{"formula": "rhombohedral Sb4 Te3", "sg": "R-3m", "xc": "HSE12", "theoretical band gap [eV]": 0.00}
{"formula": "monoclinic C6H6N2OS2", "sg": "P21", "case": "under an applied pressure of 0.5 GPa", "xc": "HSE06+D3(BJ)", "theoretical band gap [eV]": 2.71}
{"formula": "monoclinic ordered Sr0.5Ca0.5PdCd2Si", "sg": "C2", "xc": "r²SCAN+SOC", "theoretical band gap [eV]": 0.00}
{"formula": "Mg2Ge5ZnO8", "sg": "P4mm", "case": "at 2 GPa", "xc": "rev-vdW-DF2", "theoretical band gap [eV]": 0.21}
{"formula": "tetragonal Cd1 Ni2 Sc3", "sg": "P4/mmm", "xc": "HSE06", "theoretical band gap [eV]": 0.00}
{"formula": "monoclinic Nb7 Ta2", "sg": "C2/m", "case": "under an applied pressure of 8 GPa", "xc": "HSE06", "theoretical band gap [eV]": 0.00}
{"formula": "trigonal S1 Se7 Sn3 Ti1", "sg": "P3m1", "case": "under biaxial strain of -0.75% in the (0001) plane", "xc": "LDA", "theoretical band gap [eV]": 0.00}
{"formula": "hexagonal xenon", "sg": "P63/mmc", "case": "under an applied pressure of 8 GPa", "xc": "HSE06+D3", "theoretical band gap [eV]": 7.46, "measured": "Xe (solid) at ambient pressure: band gap = 9.3 eV (at normal density)"}